Formula, Case, Functional, CBM depth below vacuum [eV], observed
(010) monoclinic LiBO₂ surface, 4.4 Å thick film, AM05, 1.89, -
(110) zinc-blende GaAs surface, 4.1 Å thick film, DFT (PBEsol), 3.59, "electron affinity = 4.07 eV (single crystal, (110) face, photoelectric threshold minus gap)"